Calculated properties

1. cubic Ba2BiNbO6 in Fm-3m, cubic: PBE bulk modulus 124 GPa
2. TiV in Pmmn: PET-MAD-S 1.6 (machine-learned potential) bulk modulus 115 GPa
3. cubic C3Sn5 in P-43m, cubic: LDA bulk modulus 99 GPa
4. cubic ReO3 in Pm-3m: PET-OMAD-S (machine-learned potential) bulk modulus 247 GPa; vs experimental value: bulk modulus 195.3 GPa (cubic, 293 K, adiabatic, Hill average from single-crystal elastic constants, resonance)
5. orthorhombic CoFeMnS4 in Imma, orthorhombic: MACE-MPA-0 (machine-learned potential) (remark: not the ground state) bulk modulus 86 GPa
6. monoclinic CoFeNi2 in C2/m, monoclinic: MEAM (force field) bulk modulus 209 GPa
7. rhombohedral AuO2Sc in R-3m, rhombohedral, at 10 GPa: PBEsol bulk modulus 194 GPa
8. GeSi11 in P3m1: SevenNet-l3i5 (machine-learned potential) bulk modulus 90 GPa